Simulation summary

Within MACE-MPA-0 (machine-learned potential), ordered Ga0.5Al0.5P [R3m] (R3m order with 12% unlike pairs) is found to have a ΔE_f of -0.5 eV per atom.
NaSbHf2O6 [I-42m] was studied in MACE-MPA-0 (machine-learned potential), where its ΔE_f equals -2.7 eV per atom.